Calculated properties

r²SCAN run on W2O3(PO4)2 (Pnma), 600 K finished: median vg of heat-carrying phonons along the direction of lowest κ = 1.8 km/s, median lifetime of heat-carrying phonons along the direction of lowest thermal conductivity = 14 ps
r²SCAN run on CaWON2 (P1) (remark: signs depend on the cell's orientation) finished: piezoelectric matrix element e11 (stress-charge form) = -1.28 C m⁻², piezoelectric matrix element e12 (stress-charge form) = 0.74 C m⁻², piezoelectric matrix element e13 (stress-charge form) = 0.25 C m⁻², piezoelectric matrix element e14 (stress-charge form) = -0.74 C m⁻², piezoelectric matrix element e15 (stress-charge form) = -2.82 C m⁻², piezoelectric matrix element e16 (stress-charge form) = -0.99 C m⁻²